crystal  system  theory  remark  lowest segregation energy, referenced to a substitutional site in bulk IrAl (negative values favour segregation) [eV]
Ti substituting for Ir at the Σ3 (111)[1-10] symmetric tilt grain boundary in CsCl-type IrAl  one solute atom per 0.62 nm²  RPBE  not checked against measurements  -1.03